Calculated properties

## (001)-oriented Sn2In2Mg5 surface in #12, 6.2 Å film
r2SCAN+SOC results
work function Φ: 3.92 eV

## In2Ag2GeO6 in #12, neutral O vacancy (V_O) (4-fold site), 33-atom cell, from the pure elements
r²SCAN results
E_form: 3.65 eV

## TlHgKTe in #216
HSE results
computed bandgap energy: 1.73 eV

## (110)-oriented Ga2MgGeO6 surface in #15, 12.9 Å film
HSEsol results
valence band maximum below the vacuum level: 8.54 eV